Calculated properties

Crystal & Space group & Functional & Remark & Wavenumber of the lowest-lying optical phonon at the Brillouin zone centre (negative if imaginary) [cm^-1] \\
\hline
MgY2Sc & P4/mmm & PBEsol & - & 85.65 \\
KCrOsO6 & P312 & MACE-MPA-0 (machine-learned potential) & not the ground state & 87.25 \\